[r2SCAN+rVV10] Tl3Y2NpS6 (C2/m): electron m* at 3° relative to the a–b plane normal = 0.87 mₑ, electron effective mass at 3° from the a axis = 1.5 mₑ, effective mass of electrons along the crystallographic b axis = 1.6 mₑ